Computed values

formula, symmetry, theory, mean linear thermal expansion coefficient at 300 K within the full quasi-harmonic approximation (r2SCAN) [×10⁻⁶ K⁻¹], fraction of the positive contribution to thermal expansion canceled by modes with negative Grüneisen parameters at 300 K (r2SCAN) [%]
SrAu₂F₈, I422, r²SCAN, 22.7, 1